First-principles data

When the Pt_Si–C_i pair in diamond cubic silicon (space group Fd-3m) (total magnetic moment 1 μB for q = +1 and 0 μB for q = 0, metastable configuration at q = +1) is calculated with DD-r²SCAN (remark: the same atoms are lower as another defect; the spin is unsure; such barriers missed their lab check, and real ones can be far lower), the Marcus electron-capture barrier, q = +1 is 2.21 eV and the hole capture barrier from Marcus theory (initial charge state 0) is 0.01 eV.

We ran DD-r²SCAN on the Vac_Si–O_i pair in 4H-silicon carbide (h configuration on the Si sublattice, M(q = 0) = 0 μ_B, M(q = -1) = 1 μ_B) (remark: the same atoms are lower as another defect; the spin is unsure; may be a broken-symmetry spin state; such barriers missed their lab check, and real ones can be far lower) and found that its hole capture barrier from Marcus theory (initial charge state -1) is 1.49 eV.

When Co_Ti in rutile titanium dioxide (total spin moment of 2 μB in the +1 charge state and 1 μB in the 0 charge state) is calculated with HSE06 (remark: one charge is never the lowest (negative U); the same atoms are lower as another defect; a real capture probably passes through an excited state; depends on the cell's size; from an extrapolated curve; such barriers missed their lab check, and real ones can be far lower), the Marcus electron-capture barrier, q = +1 is 0.66 eV.

We ran HSE06 on the F_i–H_i pair in bixbyite indium oxide (space group Ia-3) (total spin moment of 1 μB in the +1 charge state and 0 μB in the 0 charge state) (remark: from an extrapolated curve; such barriers missed their lab check, and real ones can be far lower) and found that its Marcus electron-capture barrier, q = +1 is 0.56 eV.

We ran HSE06 on C_Al in wurtzite aluminum nitride (total magnetic moment 0 μB for q = -1 and 1 μB for q = -2, metastable configuration at q = -1) (remark: it has rearranged away from the named sites; one charge is never the lowest (negative U); other motions may carry the capture; the carrier changes its orbital on the way; one vibration describes it poorly; from an extrapolated curve; such barriers missed their lab check, and real ones can be far lower) and found that its hole capture barrier from Marcus theory (initial charge state -2) is 1.03 eV.

When the Hf_Ga–Vac_Ga pair in beta-gallium oxide (first Ga site 4-coordinate by O, mean 1.84 Å, second Ga site 4-coordinate by O, mean 1.84 Å, spin-only moments 2 μB (charge +2) and 1 μB (charge +1)) is calculated with DD-r²SCAN (remark: one charge is never the lowest (negative U); the pair isn't bound at some charges; the carrier changes its orbital on the way; one vibration describes it poorly; such barriers missed their lab check, and real ones can be far lower), the Marcus electron-capture barrier, q = +2 is 0.23 eV.

We ran HSE06 on Ge_Y in cubic yttrium oxide (space group Ia-3) (Y site type: 6 × O at mean 2.28 Å, spin polarization 0 μB at q = -1 and 1 μB at q = -2, metastable minimum used for q = -1) (remark: one vibration describes it poorly; the host also self-traps holes; from an extrapolated curve; such barriers missed their lab check, and real ones can be far lower) and found that its hole capture barrier from Marcus theory (initial charge state -2) is 1.82 eV.

When the Mg_Hf–H_i pair in HZO (HfZrO4) (space group Pc) (total spin moment of 0 μB in the +1 charge state and 1 μB in the 0 charge state) is calculated with HSE06 (remark: one charge is never the lowest (negative U); one vibration describes it poorly; the host also self-traps holes; from an extrapolated curve; such barriers missed their lab check, and real ones can be far lower), the hole capture barrier from Marcus theory (initial charge state 0) is 0.28 eV.